Calculated properties

compound & space group & theory & remark & formation energy from the elements [eV atom⁻¹] \\
\hline
Rb2HOBr & P21/m & LDA & - & -1.73 \\
Al$_2$VHf$_3$C$_2$ & #156 & TPSS & doubtful: it includes the strain energy of another functional's geometry & -0.66 \\
Cs3TaS2Po2 & Fmm2 & r²SCAN & - & -1.17 \\
Ga$_2$IrSc & #63 & r²SCAN & - & -0.80 \\
Bi$_2$Ti$_3$ & #166 & HSE06 & - & -0.23 \\
Pb$_2$Sc$_3$ & #166 & HSE06 & - & -0.32 \\
GaNi$_2$La & #166 & rSCAN & doubtful: it includes the strain energy of another functional's geometry & -0.51 \\
ordered Mg$_{0.5}$Hg$_{0.5}$S & #8 & LDA & - & -0.86 \\
PtRuGeSi & #26 & r²SCAN & - & -0.54 \\
CdHg5Se2Te4 & Cm & r²SCAN & - & -0.28 \\
VCuAgSO$_3$ & #1 & HSE06 & - & -1.10 \\
Ga5PBi2Sb2 & R3m & PBEsol & - & -0.04 \\